Calculated properties

ωB97M-V//r2SCAN+rVV10 predicts that the reaction O-H* + SiCl4 → O-SiCl3* + HCl (first ligand exchange) on anatase TiO2(001) surface hydroxylated with 4.7 singly coordinated (terminal) OH per nm² (1.28 nm² supercell) (remark: not checked against measurements) has a reaction energy (from the separated reactants to the separated products) of -0.55 eV, a reaction energy (from the separated reactants to the adsorbed products, before desorption) of -0.85 eV and a desorption energy of the gaseous product of 0.30 eV. optB88-vdW//rev-vdW-DF2 predicts that the elementary step Al(N(CH3)2)Cl2* → N(CH3)2* + AlCl2* on RuAl(100) with Al termination (remark: this method puts whole depositions too far uphill) has a reaction energy (each species adsorbed separately) of 1.18 eV.